{"formula": "C14 TiCr₂", "xc": "DFT (LDA)", "mean density of states in a window of roughly ±0.4 eV centred on EF [states/eV per atom]": 0.792}
{"formula": "MgAu₂F₁₂", "sg": "P4̄m2, No. 115", "xc": "PET-MAD-S 1.6+D3(BJ) (machine-learned potential)", "volume [A^3/atom]": 15.0}
{"formula": "SrAg3Al2", "sg": "P6/mmm", "case": "-1.5% uniaxial strain along [0001]", "xc": "DFT (PBEsol)", "mean density of states in a window of roughly ±0.2 eV centred on EF [states/eV per atom]": 0.494, "uniaxial tensile stress (negative in compression) [GPa]": -1.478}
{"formula": "Sn₃P₄", "sg": "P4̄3m, No. 215", "case": "-0.8% biaxial strain in the (111) plane", "xc": "PET-OMAD-S+D3(BJ) (machine-learned potential)", "volume [A^3/atom]": 22.9}
{"formula": "CH3N3O2Se", "sg": "P-1", "xc": "r2SCAN+D3(BJ)-ATM", "total (electronic + ionic) dielectric constant": 4.0}
{"formula": "TaV₃Co₄Si₄", "sg": "Pm, No. 6", "xc": "PET-OMat-S (machine-learned potential)", "remark": "without LO-TO splitting", "top zone-centre optical mode [cm-1]": 455}
{"formula": "TaCo6Ti5", "sg": "Cmmm", "case": "at 10 GPa", "xc": "mTASK", "remark": "doubtful", "net magnetization [μ_B/atom]": 0.53}
{"formula": "Ir₃Fe₃Pd", "sg": "Cmcm, No. 63", "xc": "DFT (PBEsol)", "volume [A^3/atom]": 13.0}
{"formula": "Mo₂TiVSe₈", "sg": "Pmm2, No. 25", "xc": "HSE12s", "highest spin magnetic moment among all atomic sites [Bohr magnetons]": 1.647}
{"formula": "SrPtF₆", "sg": "Fm3̄m, No. 225", "case": "+4.5% biaxial strain in the (001) plane, other dimensions held", "xc": "vdW-DF3-opt1", "theoretical smallest valence-to-conduction band gap at the same k-point [eV]": 2.445}
{"formula": "ZrSnS₂Se₂", "case": "2D form, +0.5% biaxial strain in its plane", "xc": "r2SCAN+rVV10", "remark": "doubtful", "ionization potential (IP) [eV]": 6.48}
{"formula": "RbNa2Bi", "sg": "Pmmn", "xc": "PET-MAD-S 1.6 (machine-learned potential)", "remark": "doubtful: it relaxed to a cell whose proportions differ from the given one's by over 8%", "ΔEf [eV atom⁻¹]": -0.50}
{"formula": "BiSc₅Se₆Te₃", "sg": "P3m1, No. 156", "xc": "HSE06+D3", "theoretical density [g/cm³]": 5.199, "mean nearest-neighbor separation [angstrom]": 2.726, "a [angstrom]": 4.013, "cell length c [angstrom]": 29.55, "average distance from the Sc site to its 6 nearest neighbors [angstrom]": 2.828}
{"formula": "Sr₂FeCuP₂", "sg": "P6̄m2, No. 187", "xc": "hybrid DFT (HSE06)", "remark": "not the ground state", "theoretical bandgap [eV]": 0.00}
{"formula": "CsY₂TlTe₄", "sg": "P6̄m2, No. 187", "case": "-1.2% biaxial strain in the (0001) plane", "xc": "AM05", "theoretical smallest valence-to-conduction band gap at the same k-point [eV]": 1.844}
{"formula": "Ca₂ZnO₃", "sg": "P3̄m1, No. 164", "xc": "PBEsol+D3(BJ)", "remark": "without LO-TO splitting", "top zone-centre optical mode [cm-1]": 540}
{"formula": "Na₂InBiCl₆", "sg": "R3, No. 146", "xc": "M05", "theoretical smallest valence-to-conduction band gap at the same k-point [eV]": 5.041}
{"formula": "MgCdS₂", "sg": "P4/mmm, No. 123", "xc": "MACE-MPA-0 (machine-learned potential)", "bulk elastic modulus [GPa]": 76}
{"formula": "L12 Ni3Ge", "sg": "Pm-3m", "xc": "HISS", "theoretical bandgap [eV]": 0.00}
{"formula": "Ti5Cu3Co2", "sg": "P3m1", "xc": "DFT (r2SCAN)", "mean density of states in a window of roughly ±0.2 eV centred on EF [states/eV per atom]": 0.798, "electron spin polarization in an energy window around EF [%]": -13.41, "highest spin magnetic moment among all atomic sites [Bohr magnetons]": 1.646}
{"formula": "Pt4CoNi", "sg": "P4/nmm", "case": "+4.5% shear strain between [110] and [001]", "xc": "DFT (PBEsol)", "net magnetization [μ_B/atom]": 0.67}
{"formula": "CoPtNi₃Al₃", "sg": "Amm2, No. 38", "case": "+1.5% biaxial strain in the (010) plane", "xc": "hybrid DFT (HSE06)", "mean density of states in a window of roughly ±0.2 eV centred on EF [states/eV per atom]": 0.388, "total energy per atom referenced to zero strain [meV atom⁻¹]": 5.702, "mean in-plane stress σ∥ (positive = tensile) [GPa]": 4.775}
{"formula": "Ti₂IrPtNi₂Zn₂", "sg": "P4̄m2, No. 115", "xc": "PET-OMat-S (machine-learned potential)", "ΔEf [eV atom⁻¹]": -0.57}
{"formula": "La7YO12", "sg": "Pm", "case": "+1.6% biaxial strain in the (001) plane, other dimensions held", "xc": "PET-OMat-S (machine-learned potential)", "total energy per atom referenced to zero strain [meV atom⁻¹]": 5.141, "mean in-plane stress σ∥ (positive = tensile) [GPa]": 3.089}